First-principles data

Crystal; System; Method; Remark; Result
CHCO* → CHC* + O* on Ru(0001) precovered with 11.8 O/nm²; lateral cell area: 1.02 nm²; RPBE//rev-vdW-DF2; -; "reverse barrier referenced to the products adsorbed separately 1.80 eV; E_TS(covered) − E_TS(clean), both relative to the gas phase 2.80 eV"
single Ti_Al defect 2.8 Å beneath the Al-terminated RuAl(100) surface; -; RPBE on rescaled rev-vdW-DF2 geometries; the same calculation in rev-vdW-DF2 missed its lab check on pure metals; "energy to replace one aluminum atom with titanium using the elemental solids as reservoirs -0.50 eV; segregation energy E_seg with respect to the same type of site at a depth of 5.8 Å (negative if this site is favoured) 0.08 eV"
gas-phase reaction Ru(Me-amd)3 + H2O → Ru(OH)(Me-amd)2 + HMe-amd; Me-amd: N,N'-dimethylacetamidinato; transition-state theory on ωB97M(2)//PBE0-D3(BJ); "not checked against measurements; the saddle lies below the separated products; the barrier from the reactants' complex may be much higher"; "log10 of the pseudo-first-order rate constant in s⁻¹ at 100 Pa of co-reactant and 200 °C -2.7; log10 of the pseudo-first-order rate constant in s⁻¹ at 100 Pa of co-reactant and 300 °C -0.6; log10 of the pseudo-first-order rate constant in s⁻¹ at 100 Pa of co-reactant and 400 °C -0.1"
amorphous MoO3, OH coverage 4.1 nm⁻² (native MoOx model); "reaction [C2H3O2]* + Ru(tmm)(CO)3 → [C2H3O2]Ru(tmm)(CO)2* + CO (Ru(tmm)(CO)3 = tricarbonyl(trimethylenemethane)ruthenium) at a full inhibitor layer of acetic acid (bound by AcOH + OH* → C2H3O2* + H2O; 4.1 per nm²), slab cell with a surface area of 1.46 nm²"; HSE06-D3(BJ)//r2SCAN+rVV10; "not checked against measurements; a structure isn't fully relaxed; one patch of a glass that a learned potential made; the reference layer relaxed to a lower form"; "final-state energy with products adsorbed, relative to reactants at infinite separation 0.76 eV; ΔE, separated reactants → separated products 1.00 eV"
SiMe4 adsorbed on TiN(111), with a full layer of O in the places of the next N, and H on one O in three; 1.08 intact molecules per nm²; vdW-DF2; "not checked against measurements; an idealized termination"; ΔE_ads (negative means binding) -0.47 eV
amorphous HfO2 surface with an OH density of 6.7 nm⁻²; "reaction O-H* + Ru(EtCp)2 → O-Ru(EtCp)* + EtCpH (Ru(EtCp)2 = bis(ethylcyclopentadienyl)ruthenium) at a full inhibitor layer of acetylacetone (enol) (bound by Hacac + OH* → C5H7O2* + H2O; 3.3 per nm²), 1.19 nm² surface unit cell, gas-phase pressure of 10 Pa"; transition-state theory on ωB97M-V//r2SCAN+rVV10; "not checked against measurements; a higher saddle may lie on the way; a surface atom is drawn up, over an unknown barrier; an unconfirmed saddle; one patch of a glass that a learned potential made; with estimated vibrations"; "base-10 logarithm of the reverse rate coefficient in s⁻¹ at 250 °C 9.1; log10 of the reaction probability at 250 °C -45.9"
elementary step SiCl3OCH3* + * → CH3O* + SiCl3* on Si-terminated TaSi2(10-12); -; harmonic transition-state theory on RPBE//rev-vdW-DF2; "DFT didn't follow the whole path; the reactant is unbound in this method, so this means little"; "log10 k_fwd (s⁻¹) at 200 °C 2.2; log10 k_fwd (s⁻¹) at 300 °C 3.7; log10 k_fwd (s⁻¹) at 400 °C 4.8"
aqueous reaction between Si(OH)3(OBF(OH)) and H3PO4 that yields P(O)(OH)2(OBF(OH)) plus Si(OH)4; 1 M undissociated species in pure water, implicit solvent only; DLPNO-CCSD(T)/CBS//B3LYP-D4 plus ωB97M-V/SMD solvation; checked against only a few measurements; free energy of reaction ΔG_r (T = 25 °C) 7.9 kJ/mol